DFT results

Fe on W's site in 2H-WSe2 (P63/mmc) was studied in r2SCAN+rVV10, where its Q_Bader(Fe), q = +1 equals 0.67 e, its Q_Bader(Fe), q = -1 equals 0.82 e, its Q_Bader(Fe), q = -2 equals 0.88 e and its Q_Bader(Fe), q = -3 equals 0.97 e.